Calculated properties

r²SCAN+SOC gives hexagonal intermetallic Ru7Al (P-6m2) a cell volume per atom of 14 Å^3/atom.
HISS predicts that Ca3AgIn2 (P4/mmm) has a cell volume per atom of 28 Å^3/atom.
OFR2 gives BaAgGa3 (I4mm) a cell volume per atom of 22 Å^3/atom.
r2SCAN meta-GGA predicts that tetragonal intermetallic ScZrBi (P4/nmm) has a cell volume per atom of 24 Å^3/atom.